crystal	symmetry	case	functional	density of electronic states g(E) within roughly 0.4 eV on either side of the Fermi level [states/eV per atom]
Sc6P2Te3S	P-1	As_P, 1 of 6 replaced	r2SCAN+SOC	0.453
Y2Cu3Zn4Al	P-4m2	-	HSE	0.449